First-principles data

We ran PET-OMAD-S (machine-learned potential) on ZnSnPAs (Cc) (remark: without LO-TO splitting) and found that its highest-frequency Γ mode without LO–TO splitting is 329 1/cm.

When PbSnSTe (R3m) is calculated with PET-MAD-S 1.6 (machine-learned potential) (remark: without LO-TO splitting), the highest-frequency Γ mode without LO–TO splitting is 159 1/cm.

We ran PET-OMat-S (machine-learned potential) on WSiC2 (P3m1) (remark: without LO-TO splitting) and found that its highest-frequency Γ mode without LO–TO splitting is 769 1/cm.

We ran PBEsol on WMoC (P21212) (remark: without LO-TO splitting) and found that its highest-frequency Γ mode without LO–TO splitting is 747 1/cm.